cubic BaSmPt4 (space group F-43m, No. 216) by PBEsol → energy of formation -0.84 eV/atom
TaAg (space group Pm-3m) by HSE06 (remark: doubtful: it includes the strain energy of another functional's geometry) → energy of formation 0.68 eV/atom